Computed values

vdW-DF-cx predicts that neutral antisite vanadium on the tellurium sublattice (site 2 of 4) in Mo2 Te8 V1 W1 (Pmm2, orthorhombic) (24-atom cell) has a D(E) averaged from about 0.4 eV below to about 0.4 eV above EF of 0.453 states/eV per atom, a spin polarisation near the Fermi level of 7.22 %, a total spin moment per cell of 1.728 Bohr magnetons and a maximum spin magnetic moment on a single atom of 0.786 Bohr magnetons.
HSE06+D3(BJ) gives a sheet of Bi2PoSe2 (R3m) (1 layer) (remark: doubtful: it includes the strain energy of another functional's geometry) a formation energy per atom of -0.21 eV atom⁻¹.